DFT results

| Crystal | System | Method | Remark | Energy difference between the reversed and initial states at fixed dopant positions [meV per formula unit] | Ferroelectric polarization Ps along c, half of the total reversal 2P_s [μC cm⁻²] |
|---|---|---|---|---|---|
| polar orthorhombic (Pca21) HfO2 with Ce on 12.5% of the cation sites | (001) film at -2% biaxial strain, one quasi-random Hf28Ce4O64 cell, uniform polarization reversal with oxygen crossing the cation planes, through Pbcm | DFT-LDA | not checked against measurements | -0.2 | 72.5 |
| polar orthorhombic (Pca21) Hf0.25Zr0.75O2 with Sc on 12.5% of the cation sites and compensating vacancies on 3.12% of the O sites | stress-free, one quasi-random Zr21Hf7Sc4O62 cell, uniform polarization reversal through the tetragonal structure | r2SCAN meta-GGA | not checked against measurements | 4.8 | 39.9 |